Calculated properties

Compound	Space group	System	Theory	Result
AgS2Te	Pmn2_1	-1% biaxial strain in the (010) plane	r2SCAN meta-GGA	longest center-to-vertex distance in the Te coordination polyhedron 2.378 Å; out-of-plane strain normal to (010) 0.501 %
Cd6S2SeTe3	Cm	-2% biaxial strain in the (001) plane	r2SCAN meta-GGA	longest center-to-vertex distance in the Te coordination polyhedron 2.875 Å; out-of-plane strain normal to (001) 2.559 %
BiSbSeTe2	C2	at 1 GPa	DFT (PBEsol)	longest center-to-vertex distance in the Te coordination polyhedron 3.111 Å; volumetric strain -3.535 %
In5Te6	C2/m	-3% biaxial strain in the (010) plane	r2SCAN meta-GGA	longest center-to-vertex distance in the Te coordination polyhedron 3.135 Å; out-of-plane strain normal to (010) 2.594 %